Calculated properties

r²SCAN+rVV10//rev-vdW-DF2 run on reaction Ru(C6H6)(chd)* → Ru(cyclo[CH2CHCHCHCHCH])(C6H6)* + H* on Ru(10-15) precovered with 5.9 CO per nm², 1.69 nm² cell, chd: 1,3-cyclohexadiene (remark: the same calculation in rev-vdW-DF2 missed its lab check on clean surfaces' barriers; any barrier to entering the layer is left out) finished: E_TS relative to the gas-phase reactant = -4.05 eV